With HSE06 on r2SCAN+rVV10 geometries, we obtain for a TiO2/SnO2 superlattice (rutile phase, (001) stacking) (5/1 cation-layer stacking, stress-free) (remark: not checked against measurements; the rutile cell can't hold a distortion that may lower it) a relative energy vs. 0.833 rutile TiO2 + 0.167 rutile SnO2 of 46.9 meV per formula unit.